{"compound": "Tl5Nb2S4Br9", "space_group": "Immm", "method": "r2SCAN+rVV10", "atomic volume [Å³ per atom]": 29}